1. TiHf<sub>2</sub>Ge<sub>6</sub> [No. 21]: r²SCAN average DOS within approximately ±0.4 eV of the Fermi level 0.385 states/eV per atom, highest Γ-point phonon frequency of the simulation cell 260.0 cm-1
2. Mo3PtS7Te [P3m1]: r²SCAN+rVV10 average DOS within approximately ±0.4 eV of the Fermi level 0.244 states/eV per atom
3. ditantalum carbide (Ta<sub>2</sub>C) [No. 162]: HSE06 average DOS within approximately ±0.4 eV of the Fermi level 0.285 states/eV per atom, highest Γ-point phonon frequency of the simulation cell 702.4 cm-1
4. Co<sub>2</sub>CuIn [No. 123]: PBEsol (remark: doubtful: it relaxed to a cell whose proportions differ from the given one's by over 8%) average DOS within approximately ±0.4 eV of the Fermi level 1.277 states/eV per atom, near-E<sub>F</sub> spin polarization -71.25 %, highest Γ-point phonon frequency of the simulation cell 272.2 cm-1, maximum spin magnetic moment on a single atom 1.202 μ_B
5. MgAuSb [No. 216]: r²SCAN (remark: doubtful) average DOS within approximately ±0.4 eV of the Fermi level 0.126 states/eV per atom
6. Hf<sub>8</sub>Rh<sub>2</sub>AgAu [No. 139], (110)-plane biaxial strain: -1%: r²SCAN+SOC average DOS within approximately ±0.4 eV of the Fermi level 0.570 states/eV per atom
7. α-cobalt metal [No. 194]: r²SCAN average DOS within approximately ±0.4 eV of the Fermi level 0.832 states/eV per atom, near-E<sub>F</sub> spin polarization -69.29 %, maximum spin magnetic moment on a single atom 1.827 μ_B [measured: ordered moment = 1.72 μB (for Co, 0 K, neutron diffraction)]
8. TaNb<sub>2</sub>Ru<sub>6</sub>Pt<sub>3</sub> [No. 12]: WC average DOS within approximately ±0.4 eV of the Fermi level 0.742 states/eV per atom, NbRu<sub>2</sub>Pt–TaRu<sub>2</sub>Pt mixing energy (P4/mmm endmembers as reference) 0.010 meV per atom